Calculated properties

A Zn atom (bonded to 4 O; 3.82 Å from the defect) at an O vacancy (charge +2; the missing O was bonded to 1 In and 2 Ga; nearest metals In at 2.0 Å, Ga at 2.7 Å, Ga at 3.0 Å, Ga at 3.2 Å and Ga at 3.7 Å) in a-InGaZnO4 (low density, 4.75 g/cc) was studied in DFT-r2SCAN (remark: such values missed their lab check; a learned potential made the glass; includes a lasting rearrangement of the glass), where its quadrupole coupling C_Q of ⁶⁷Zn equals 32.0 MHz and its field-gradient asymmetry η equals 0.36.